{"compound": "Ta3NbAsBi3", "space_group": "Cm", "method": "r²SCAN", "formation energy [eV/atom]": 0.19}
{"compound": "chromium diboride", "space_group": "#194", "method": "WC", "remark": "doubtful: it includes the strain energy of another functional's geometry", "formation energy [eV/atom]": -0.46, "expt.": "CrB2 (P6/mmm): formation enthalpy = -30 kcal/mol, or -0.434 eV/atom (298 K)"}
{"compound": "In5NP4", "space_group": "I-4", "method": "SCAN", "remark": "doubtful: it includes the strain energy of another functional's geometry", "formation energy [eV/atom]": -0.24}
{"compound": "Ba2CaTaSe6", "space_group": "#12", "method": "DFT-LDA", "remark": "doubtful: it includes the strain energy of another functional's geometry", "formation energy [eV/atom]": -1.38}
{"compound": "ScMnFeCo3", "space_group": "#160", "method": "MACE-MPA-0 (machine-learned potential)", "formation energy [eV/atom]": -0.16}
{"compound": "SnSi2", "space_group": "#141", "method": "r²SCAN", "formation energy [eV/atom]": 0.15}
{"compound": "HfCrSi2C4", "space_group": "#156", "method": "r²SCAN", "formation energy [eV/atom]": -0.05}
{"compound": "Ti2CoAl8", "space_group": "P4/mmm", "method": "r²SCAN", "formation energy [eV/atom]": -0.43}
{"compound": "Ti6InPb", "space_group": "#200", "method": "DFT-LDA", "formation energy [eV/atom]": -0.18}
{"compound": "BeZnSn2As4", "space_group": "I-42m", "method": "DFT-LDA", "remark": "doubtful: it includes the strain energy of another functional's geometry", "formation energy [eV/atom]": -0.15}
{"compound": "In3VSe4", "space_group": "#217", "method": "TM", "formation energy [eV/atom]": -0.41}
{"compound": "MgZn5O6", "space_group": "#156", "method": "GGA-PBEsol", "formation energy [eV/atom]": -1.67}